- monoclinic V-Cr-Pt compound V2CrPt8 [C2/m, No. 12]: r2SCAN meta-GGA magnetization M 0.00 μ_B/atom
- triclinic RaTiSi2O7 [P-1, No. 2]: r2SCAN meta-GGA theoretical E_gap 4.42 eV
- cubic mercury beryllium telluride Hg3BeTe4 [P-43m, No. 215]: r²SCAN with spin–orbit coupling energy separation between the VBM and the split-off band 0.79 eV, spin-orbit-induced spin splitting in the valence band 0.00 meV, conduction-band spin splitting 0.00 meV
- monoclinic silver iron fluoride AgFeF5 [C2/c, No. 15]: r²SCAN+U electron effective mass 4.20 m_0
- BaGeSe3 [Cmce]: r²SCAN+rVV10 electron effective mass 0.17 m_0
- orthorhombic thallium calcium oxide Tl2Ca3O6 [Pbam, No. 55]: r2SCAN meta-GGA elastic modulus c11 194 GPa, elastic modulus c12 81.6 GPa, elastic modulus c13 66.8 GPa, elastic modulus c22 169 GPa, elastic modulus c23 66.7 GPa, elastic modulus c33 220 GPa
- orthorhombic Ta-Co compound TaCo [Pnma, No. 62]: r2SCAN meta-GGA electronic density of states N(EF) with SO coupling 0.31 per eV per atom, cohesive energy per atom with spin-orbit coupling (SOC) 6.22 eV/atom
- monoclinic Sr3S2I2 [C2/m, No. 12]: r²SCAN+rVV10 absolute value of eQV_zz/h at the iodine nucleus 136 MHz, highest I NQR frequency 36.2 MHz
- hexagonal cesium carbide Cs2C2 [P-62m, No. 189]: r2SCAN meta-GGA effective mass of electrons in the (001) plane 0.66 m_0, me* along c 0.99 m_0
- tetragonal Ac2ZrN2S2 [I4/mmm, No. 139]: r2SCAN meta-GGA effective mass of electrons in the (001) plane 0.23 m_0, me* along c 10 m_0
- monoclinic sodium strontium tantalum sulfide NaSrTaS4 [P21/m, No. 11]: r²SCAN with spin–orbit coupling spin-orbit-induced spin splitting in the valence band 0.00 meV, k-linear spin-splitting coefficient of the valence band 0.00 eV Å, conduction-band spin splitting 0.00 meV, linear spin-splitting coefficient of the conduction band 0.00 eV Å
- tetragonal Co-In-Sn compound Co4InSn6 [I-42m, No. 121]: r2SCAN meta-GGA interband ε2 at 3 eV 23, interband ε2 at 5 eV 10
- rhombohedral nickel scandium tantalum oxide Ni2ScTaO6 [R3, No. 146]: HSE06 hybrid DFT theoretical E_gap 4.69 eV
- ferroelectric LiTaO3 [R3c]: r2SCAN meta-GGA effective mass of holes in the a–b plane 2.9 m_0, c-axis hole mass mh,c 3.6 m_0
- NaZnSbSe3 [P21/m]: r²SCAN+rVV10 Zn 3d orbital occupancy per atom 10, occupied Zn 3d band centre relative to the VBM -6.47 eV, Sb 5s orbital occupancy per atom 1.9, occupied Sb 5s band centre relative to the VBM -8.06 eV, Sb 5p orbital occupancy per atom 2.4, Se 4p orbital occupancy per atom 4.8
- La2Ag2Zn3 [C2/m]: r2SCAN meta-GGA 400–700 nm absorption cross section per volume of a sphere in water in the small-particle limit 22 μm²/μm³, 700–1350 nm absorption cross section per volume of a sphere in water in the small-particle limit 4.2 μm²/μm³